First-principles data

Ni-site Mo at the (101) twin boundary in NiSi (MnP structure type), segregation site: most compressed Ni, boundary area per solute atom = 1.01 nm² by r²SCAN (remark: not checked against measurements) → impurity segregation energy with respect to a substitutional lattice site in bulk NiSi (negative if bound) 0.84 eV